Calculated properties

compound & system & theory & remark & result \\
\hline
substrate-free ZrO2 film 2 cation layers thick, cut parallel to the (001) plane of the non-polar Pbcn crystal & indices in the a, b, c = 5.0, 5.6, 5.2 Å setting, adsorbate-free & r²SCAN+rVV10 & not checked against measurements; the Pbcn crystal isn't quite a minimum; the film left that phase as it relaxed, and what it became depends on the search & avg. cation Bader charge, cation layer no. 1 from surface, avg. of both faces 2.61 e \\
freestanding (111)-oriented monoclinic HfO2 (P21/c) thin film with a thickness of 5 cation layers & 2 F in place of one O, substitution density 4 per 49 Å² on each surface & r²SCAN+rVV10 & not checked against measurements & avg. cation Bader charge, cation layer no. 1 from surface, avg. of both faces 2.73 e; avg. cation Bader charge, cation layer no. 2 from surface, avg. of both faces 2.65 e; avg. cation Bader charge, cation layer no. 3 from surface, avg. of both faces 2.65 e \\